{"compound": "Al3ZnCu6 (101)", "space_group": "P21/m, No. 11", "method": "BEEF-vdW, on RPBE's structures", "E_ads(S) from BEEF-vdW [eV]": -1.22}
{"compound": "Fe11Si5 (100)", "space_group": "Pm-3m, No. 221", "method": "BEEF-vdW, on RPBE's structures", "E_ads(S) from BEEF-vdW [eV]": -2.82}